With r2SCAN, we obtain for MgZr2O5 (Cmcm) (remark: without LO-TO splitting) a top zone-centre optical mode of 728 1/cm.
With PBEsol, we obtain for tetragonal Nb4Ni4SiGe3 (I4mm) (-0.75% uniaxial strain parallel to [110]) a lowest zone-center optical phonon frequency (negative if imaginary) of 109.8 1/cm.
With B1WC, we obtain for tetragonal Al4CN2O (I-42m) a theoretical band gap Eg of 3.0 eV.
Calculations on orthorhombic Ti2AuB2 (Cmmm) with r2SCAN yield an electron-phonon coupling strength λ of 0.311 and a mean free path le of conduction electrons at 300 K of 10.09 nm.
Calculations on rhombohedral GdAgO2 (R-3m) with PBEsol yield a net magnetic moment μ of 1.8 μB/atom.
With PET-MAD-S 1.6+D3(BJ) (machine-learned potential), we obtain for KMg4Sb3 (R-3m) a lowest zone-center optical phonon frequency (negative if imaginary) of 56.05 1/cm, an orientation-averaged phonon thermal conductivity at 300 K of 2.990 W/mK, a basal-plane (⊥ c) lattice thermal conductivity at T = 300 K of 3.731 W/mK, a c-axis κ_lat at 300 K of 1.510 W/mK and a direction-averaged lattice contribution to the thermal conductivity at 300 K with every element isotopically pure of 3.012 W/mK.
Calculations on Al6P5As (C222) (+0.8% uniaxial strain along [010]) with r2SCAN yield a theoretical band gap Eg of 1.8 eV.
Calculations on monoclinic PtAl7 (P2/m) with r2SCAN yield an electrical resistivity at 300 K of 9 μΩ-cm.
With r²SCAN+SOC, we obtain for orthorhombic GaB4As4Sb (Imm2) a volume of 16 Å3/atom.
With MACE-MPA-0 (machine-learned potential), we obtain for orthorhombic Sr2Bi2O7 (Imma) ((010) plane strained biaxially by -1%) (remark: without LO-TO splitting) a top zone-centre optical mode of 648 1/cm.
With N12, we obtain for tetragonal PbSn4SeTe4 (I4mm) ((100) plane strained biaxially by +2%) a volume of 33 Å3/atom.
With HSE06, we obtain for rhombohedral Hf2InN (R3m) a volume of 17 Å3/atom.
With HSE06, we obtain for hexagonal Ti4GaGe (P-6m2) (constrained to the Ti4GaSn lattice) a theoretical band gap Eg of 0.0 eV.
With r²SCAN+rVV10, we obtain for orthorhombic NiTe5 (Cmmm) (1.5 GPa) a DOS within ~0.2 eV of EF of 0.426 states/eV per atom.
With HSE06, we obtain for orthorhombic Ba2Sr2ZnCd (Amm2) a polycrystalline longitudinal elastic wave velocity vl of 2.741 km s⁻¹, a vt (polycrystal) of 1.658 km s⁻¹ and a θD from elastic constants of 155.3 K.
With r2SCAN, we obtain for rhombohedral SrAuO2 (R-3m) a volume of 20 Å3/atom.